Computed values

r²SCAN run on SmGdO2Se (P3m1, #156) finished: total magnetization excluding the 4f moments of samarium = 0.00 μB per formula unit
r2SCAN+rVV10 run on Tl2SrMgCl6 (R-3, #148) finished: CBM effective mass = 0.82 m₀
r2SCAN+U run on Mn5O8 (C2/m, #12) finished: mean-field ordering temperature = 223 K, Curie–Weiss temperature = -59 K
r²SCAN run on CsLiRhF6 (P312, #149) finished: mean Cs Bader volume = 36.6 Å³, mean Li Bader volume = 3.0 Å³, mean Rh Bader volume = 10.6 Å³, mean F Bader volume = 15.7 Å³
r²SCAN run on CrAl4 (I4/m, #87) finished: elastic shear modulus = 49.8 GPa, Young's modulus = 127 GPa, Poisson coefficient = 0.27, ρ = 3.53 g/cm3, inverse volume compressibility = 92.4 GPa, universal anisotropy index A^U = 0.88
HSE run on BiAlO3 (R-3c) finished: calculated band gap Eg = 3.57 eV
r²SCAN run on Ca3SeO6 (R-3, #148) finished: mean Ca Bader volume = 12.0 Å³, mean Se Bader volume = 6.4 Å³, mean O Bader volume = 14.8 Å³
r2SCAN+rVV10 run on K2CuTe2 (C2/m) finished: N(EF) including spin-orbit coupling = 0.31 per eV per atom